Computed values

| Formula | System | Functional | Distance from lead to the furthest atom in its first coordination sphere [Å] | avg. transverse strain εT [%] |
|---|---|---|---|---|
| orthorhombic OPb | -1.6% uniaxial strain along [001] | HSE06+D3 | 2.435 | 0.660 |